{"compound": "Ga3In2NiY3", "space_group": "P31m", "system": "Zn on the Ga site, 1/9 substitution", "method": "r2SCAN+SOC", "DOS near E_F (about ±0.4 eV) [states/eV per atom]": 0.354}
{"compound": "CoCuMo2Nb2Ti2", "space_group": "P-4m2", "method": "WC", "DOS near E_F (about ±0.4 eV) [states/eV per atom]": 0.868, "spin polarization around the Fermi energy [%]": 2.07, "maximum site-projected spin moment [Bohr magnetons]": 0.534}
{"compound": "YRh2Sn", "space_group": "I4/mmm", "system": "(100) surface, 4.5 Å film", "method": "PBEsol+DMFT", "computed band gap [eV]": 0.0}
{"compound": "MoSi2", "system": "(101) film, about 12 Å thick, with As for the outermost Si", "method": "DFT-r2SCAN", "computed band gap [eV]": 0.0}
{"compound": "Br4CaK2(100) surface", "space_group": "C2/m", "system": "d_slab = 6.1 Å", "method": "DFT-PBEsol", "γ_surf [J m⁻²]": 0.2}
{"compound": "F6MgMo", "space_group": "C2/m", "method": "CHGNet 0.3.0+D3(BJ) (machine-learned potential)", "lowest optical phonon frequency at Γ (imaginary shown as negative) [cm⁻¹]": 64.30}
{"compound": "CrIr5(110) surface", "space_group": "Amm2", "system": "d_slab = 3.4 Å", "method": "PBEsol+DMFT", "computed band gap [eV]": 0.0}
{"compound": "LaPdSn2", "space_group": "Cmcm", "method": "DFT-r2SCAN", "computed band gap [eV]": 0.0}
{"compound": "Ga5N8Sc3", "space_group": "I-4m2", "method": "DFT-r2SCAN", "hole effective mass m_h* harmonically averaged over directions [mₑ]": 1.516, "median optical transition energy [eV]": 6.510, "mixing energy relative to ScN and GaN in the F-43m structure [meV atom⁻¹]": 82.03}
{"compound": "AgCu2GaSc4", "space_group": "R-3m", "system": "Li on the Ag site, 1/4 substitution", "method": "DFT-PBEsol", "substitution energy E_sub [eV]": 0.9}
{"compound": "hafnium monosulfide (HfS)", "space_group": "I41md", "system": "(100)-oriented surface, d_slab = 11.8 Å", "method": "DFT-HSE06", "remark": "doubtful: it includes the strain energy of another functional's geometry", "γ_surf [J m⁻²]": 1.8}
{"compound": "tetragonal strontium titanium oxide", "space_group": "I4/mcm", "system": "Ca on the Sr site, 1/8 substitution", "method": "DFT-PBEsol", "a [Å]": 5.468, "cell parameter along the c axis [Å]": 7.810, "average nearest-neighbor distance at the 12-coordinate dopant site [Å]": 2.724, "change in average atomic volume [%]": -0.698}
{"compound": "AuY3Zn2", "space_group": "P4/mmm", "method": "PET-OMat-S (machine-learned potential)", "volume [Å3/atom]": 23}
{"compound": "In2OY6", "space_group": "Fm-3m", "system": "Pb on the In site, 1/8 substitution", "method": "DFT-r2SCAN", "DOS near E_F (about ±0.4 eV) [states/eV per atom]": 0.915}
{"compound": "IrLa6P2Se3", "space_group": "P-1", "system": "neutral native La interstitial, 36-atom supercell, elemental reference states", "method": "DFT-HSE06", "remark": "doubtful: it includes the strain energy of another functional's geometry", "energy of formation [eV]": 3.2}
{"compound": "Co2Ge2Y", "space_group": "Cmme", "system": "Al on the Co site (5-fold site), 1/12 substitution", "method": "DFT-HSE06", "DOS near E_F (about ±0.4 eV) [states/eV per atom]": 0.377}